Computed values

We ran r²SCAN on Y<sub>4</sub>Ag<sub>3</sub>Al (P4/mmm) and found that its Bader partial charge averaged over Y sites is 1.54 e, its Bader partial charge averaged over Ag sites is -1.57 e and its Bader partial charge averaged over Al sites is -1.47 e.
When ScRh<sub>4</sub>B<sub>4</sub> (P4<sub>2</sub>/nmc) is calculated with r²SCAN, the Bader partial charge averaged over Sc sites is 1.73 e, the Bader partial charge averaged over Rh sites is -0.36 e and the Bader partial charge averaged over B sites is -0.08 e.
When Tl<sub>3</sub>YAc<sub>2</sub>S<sub>6</sub> (C2/m) is calculated with r2SCAN+rVV10, the Bader partial charge averaged over Tl sites is 0.59 e, the Bader partial charge averaged over Y sites is 2.03 e, the Bader partial charge averaged over Ac sites is 2.06 e and the Bader partial charge averaged over S sites is -1.32 e.
We ran r2SCAN+rVV10 on C<sub>4</sub>H<sub>10</sub>CdCl<sub>4</sub>F<sub>6</sub>N<sub>2</sub> (C2/c) and found that its Bader partial charge averaged over N sites is -1.14 e, its Bader partial charge averaged over H sites is 0.35 e, its Bader partial charge averaged over Cd sites is 1.22 e, its Bader partial charge averaged over C sites is 1.10 e, its Bader partial charge averaged over Cl sites is -0.70 e and its Bader partial charge averaged over F sites is -0.67 e.
We ran r2SCAN+rVV10 on CsHgI<sub>3</sub> (C2/m) and found that its Bader partial charge averaged over Cs sites is 0.84 e, its Bader partial charge averaged over Hg sites is 0.43 e and its Bader partial charge averaged over I sites is -0.42 e.
When MoNi<sub>2</sub>B<sub>4</sub> (Immm) is calculated with r²SCAN, the Bader partial charge averaged over Mo sites is 1.11 e, the Bader partial charge averaged over Ni sites is 0.27 e and the Bader partial charge averaged over B sites is -0.41 e.
When cobalt zinc boride (Co₂ZnB) (C2/m) is calculated with r²SCAN, the Bader partial charge averaged over Co sites is 0.07 e, the Bader partial charge averaged over Zn sites is 0.20 e and the Bader partial charge averaged over B sites is -0.33 e.
We ran r²SCAN on AuCd-type NbPt and found that its Bader partial charge averaged over Nb sites is 1.20 e and its Bader partial charge averaged over Pt sites is -1.20 e.
When CuAu<sub>6</sub>In (Amm2) is calculated with r²SCAN, the Bader partial charge averaged over Cu sites is 0.36 e, the Bader partial charge averaged over Au sites is -0.21 e and the Bader partial charge averaged over In sites is 0.90 e.
We ran r²SCAN on ordered Hf<sub>0.25</sub>Zr<sub>0.75</sub>Sb (R3) and found that its Bader partial charge averaged over Hf sites is 1.23 e, its Bader partial charge averaged over Zr sites is 1.25 e and its Bader partial charge averaged over Sb sites is -1.24 e.
We ran r²SCAN on AcCoN3 (C2/m) and found that its Bader partial charge averaged over Co sites is 0.50 e, its Bader partial charge averaged over Ac sites is 2.06 e and its Bader partial charge averaged over N sites is -0.85 e.
When Ac<sub>3</sub>MnRe<sub>2</sub>N<sub>8</sub> (P-3m1) is calculated with r²SCAN, the Bader partial charge averaged over Mn sites is 1.38 e, the Bader partial charge averaged over Ac sites is 2.12 e, the Bader partial charge averaged over Re sites is 2.10 e and the Bader partial charge averaged over N sites is -1.49 e.
We ran r2SCAN+rVV10 on C<sub>13</sub>H<sub>14</sub>AgBF<sub>4</sub>N<sub>2</sub>S<sub>2</sub> (P-1) and found that its Bader partial charge averaged over F sites is -0.87 e.
We ran r²SCAN on Y5ScCu6 (Immm) and found that its Bader partial charge averaged over Y sites is 1.50 e, its Bader partial charge averaged over Sc sites is 1.49 e and its Bader partial charge averaged over Cu sites is -1.50 e.
We ran r²SCAN on ordered AuSn<sub>0.5</sub>Ge<sub>0.5</sub> (R-3m) and found that its Bader partial charge averaged over Au sites is -0.64 e, its Bader partial charge averaged over Sn sites is 0.80 e and its Bader partial charge averaged over Ge sites is 0.48 e.
We ran r²SCAN on LaCoGeSi (P2<sub>1</sub>/m) and found that its Bader partial charge averaged over La sites is 1.46 e, its Bader partial charge averaged over Co sites is -0.53 e, its Bader partial charge averaged over Ge sites is -0.80 e and its Bader partial charge averaged over Si sites is -0.13 e.
When Fe2BP3O12 (P63/m) is calculated with r2SCAN+U, the Bader partial charge averaged over Fe sites is 2.06 e, the Bader partial charge averaged over B sites is 2.45 e, the Bader partial charge averaged over P sites is 3.90 e and the Bader partial charge averaged over O sites is -1.52 e.
We ran r²SCAN on Zr<sub>3</sub>Fe<sub>8</sub>Ga (P3m1) and found that its Bader partial charge averaged over Zr sites is 1.38 e, its Bader partial charge averaged over Fe sites is -0.49 e and its Bader partial charge averaged over Ga sites is -0.18 e.
We ran r²SCAN on Y<sub>2</sub>Ir<sub>2</sub>In<sub>3</sub> (C2/m) and found that its Bader partial charge averaged over Y sites is 1.70 e, its Bader partial charge averaged over Ir sites is -1.80 e and its Bader partial charge averaged over In sites is 0.06 e.
We ran r²SCAN on thallium(I) nitrite (P3<sub>1</sub>21) and found that its Bader partial charge averaged over Tl sites is 0.82 e, its Bader partial charge averaged over N sites is 0.48 e and its Bader partial charge averaged over O sites is -0.65 e.
We ran r²SCAN on Zn<sub>3</sub>(VO)<sub>2</sub>(PO<sub>4</sub>)<sub>4</sub> (Fmm2) and found that its Bader partial charge averaged over Zn sites is 1.46 e, its Bader partial charge averaged over V sites is 2.34 e, its Bader partial charge averaged over P sites is 3.89 e and its Bader partial charge averaged over O sites is -1.37 e.
When C<sub>15</sub>H<sub>9</sub>BrClN<sub>2</sub>O<sub>3</sub>Re (P-1) is calculated with r2SCAN+rVV10, the Bader partial charge averaged over Cl sites is -0.24 e.
We ran r²SCAN on Nb6NiAs2 (P-62m) and found that its Bader partial charge averaged over Nb sites is 0.73 e, its Bader partial charge averaged over Ni sites is -1.39 e and its Bader partial charge averaged over As sites is -1.49 e.
We ran r²SCAN on Rh<sub>7</sub>Sn<sub>3</sub> (C2/m) and found that its Bader partial charge averaged over Rh sites is -0.36 e and its Bader partial charge averaged over Sn sites is 0.84 e.
When Na₃TmSi₂O₇ (P6₃) is calculated with r²SCAN, the Bader partial charge averaged over Na sites is 0.88 e, the Bader partial charge averaged over Tm sites is 2.25 e, the Bader partial charge averaged over Si sites is 3.31 e and the Bader partial charge averaged over O sites is -1.65 e.
We ran r²SCAN on CsKReF<sub>6</sub> (P-31c) and found that its Bader partial charge averaged over Cs sites is 0.95 e, its Bader partial charge averaged over K sites is 0.91 e, its Bader partial charge averaged over Re sites is 2.52 e and its Bader partial charge averaged over F sites is -0.73 e.
We ran r²SCAN on Li3Si9B36C (R3m) and found that its Bader partial charge averaged over Li sites is 0.91 e, its Bader partial charge averaged over Si sites is 1.21 e, its Bader partial charge averaged over B sites is -0.31 e and its Bader partial charge averaged over C sites is -2.44 e.
When Cr<sub>4</sub>MnAl (P4/mmm) is calculated with r²SCAN, the Bader partial charge averaged over Cr sites is -0.07 e, the Bader partial charge averaged over Mn sites is -0.06 e and the Bader partial charge averaged over Al sites is 0.33 e.
We ran r²SCAN on BaPt<sub>4</sub>In<sub>6</sub> (P-6m2) and found that its Bader partial charge averaged over Ba sites is 1.29 e, its Bader partial charge averaged over Pt sites is -1.18 e and its Bader partial charge averaged over In sites is 0.57 e.
When MgPd4Ga2Al (R-3m) is calculated with r²SCAN, the Bader partial charge averaged over Mg sites is 1.62 e, the Bader partial charge averaged over Pd sites is -1.07 e, the Bader partial charge averaged over Ga sites is 0.40 e and the Bader partial charge averaged over Al sites is 1.88 e.
When LiBaLaBr6 (P-31c) is calculated with r2SCAN+rVV10, the Bader partial charge averaged over Li sites is 0.92 e, the Bader partial charge averaged over Ba sites is 1.60 e, the Bader partial charge averaged over La sites is 2.03 e and the Bader partial charge averaged over Br sites is -0.76 e.
We ran r²SCAN on TaNbIr<sub>2</sub>Sn<sub>2</sub> (Pm) and found that its Bader partial charge averaged over Ta sites is 1.51 e, its Bader partial charge averaged over Nb sites is 1.40 e, its Bader partial charge averaged over Ir sites is -1.84 e and its Bader partial charge averaged over Sn sites is 0.39 e.